r2SCAN+rVV10 predicts that Sr2InSe4 (space group P-1) has an avg. Bader vol. (Sr) of 19.7 Å^3, an avg. Bader vol. (In) of 19.4 Å^3 and an avg. Bader vol. (Se) of 35.0 Å^3. r2SCAN+U predicts that Cr$_3$Li$_3$GeO$_8$ (space group R-3m) has an avg. Bader vol. (Li) of 3.0 Å^3, an avg. Bader vol. (Cr) of 7.7 Å^3, an avg. Bader vol. (Ge) of 5.9 Å^3 and an avg. Bader vol. (O) of 12.8 Å^3. r2SCAN gives Ni$_5$Eu (space group P6/mmm) an avg. Bader vol. (Eu) of 16.9 Å^3 and an avg. Bader vol. (Ni) of 13.0 Å^3. r2SCAN gives IrNi (space group Pnma) an avg. Bader vol. (Ni) of 9.7 Å^3 and an avg. Bader vol. (Ir) of 15.2 Å^3.